First-principles data

outward diffusion of O at the Si/Ti-terminated TiSi(210) surface, axes b < c < a, the most weakly bound atom of an adsorbed layer of 10.3 O atoms/nm² (10 per cell), with the others left on the surface, from its most stable site up to 2.15 Å deep to that on the surface by BEEF-vdW on rescaled rev-vdW-DF2 geometries (remark: not checked against measurements) -> overall activation barrier Ea (not ZPE-corrected) 0.93 eV
hydroxylated alpha-Al₂O₃ (0001) surface with 15.3 bridging OH groups per square nanometre, reaction O-H* + O-Zr(NMe2)3* → (O)2Zr(NMe2)2* + HNMe2 (later ligand exchange; following O-H* + Zr(NMe2)4 → O-Zr(NMe2)3* + HNMe2; the grafted Zr is bonded to one O and two OH of the surface), A = 1.37 nm² per surface cell by HSE06-D3(BJ)//r²SCAN+rVV10 (remark: r2SCAN+rVV10 missed its lab check on barriers; the path ends above the lowest product, and the step's own rise may be far lower) -> max(Ej − Ei) over all states i and later states j of the reaction path, including the desorbed state 0.77 eV
GaF₃(011̄2) with a single GaF₃ unit added, ligand transfer F* + Hhfac → hfac* + HF, which hands hfac to the added Ga atom (originally bonded to 6 F), surface area of 2.01 nm² per cell by ωB97M-V//r²SCAN+rVV10 (remark: r2SCAN+rVV10 missed its lab check on barriers; a bond has opened before the start, over an unknown barrier; a lower path may exist; a more strongly bound state lies off this path; a surface atom is also pulled from its site; the barrier may be largely the molecule's release from another site) -> largest cumulative energy rise from any state to a later one on the reaction and desorption pathway 0.80 eV
outward diffusion of O at the Si/Ti-terminated C54-TiSi2(131) surface, axes a < b < c, the most weakly bound atom of an adsorbed layer of 5.4 O atoms/nm² (4 per cell), with the others left on the surface, from its most stable site 2.15 to 4.3 Å deep to that up to 2.15 Å deep by r²SCAN+rVV10 on rescaled rev-vdW-DF2 geometries (remark: not checked against measurements) -> overall activation barrier Ea (not ZPE-corrected) 0.06 eV